DFT results

TaCrPt6 (P-6m2) by GGA-PBEsol (remark: without LO-TO splitting) -> highest Γ-point phonon frequency 197 cm^-1
CaZn<sub>3</sub>O<sub>4</sub> (#8) by GGA-PBEsol (remark: without LO-TO splitting) -> highest Γ-point phonon frequency 536 cm^-1